{"compound": "In₂CS", "space_group": "#115", "method": "PBE0+SOC", "Hill shear modulus [GPa]": 41.18, "Young's modulus E in the Hill approximation [GPa]": 107.2, "elastic stiffness constant C11 [GPa]": 169.0, "elastic stiffness constant C12 [GPa]": 30.57, "elastic stiffness constant C13 [GPa]": 68.98, "elastic stiffness constant C33 [GPa]": 134.4}
{"compound": "BaAu₃TlIn₂", "space_group": "#6", "method": "DFT-r2SCAN", "remark": "doubtful: the differences between the cells may be largely numerical noise or rounding", "Hill shear modulus [GPa]": 21.80, "Young's modulus E in the Hill approximation [GPa]": 58.42}